First-principles data

[mBJ] rhombohedral ZnGeN₂ (R-3m): electron effective mass m* = 0.37 m0
[HSE06] tetragonal ZrCs₂Br₅I (I4mm), +1.6% biaxial strain in the (100) plane, other dimensions held: calculated lowest direct bandgap = 3.444 eV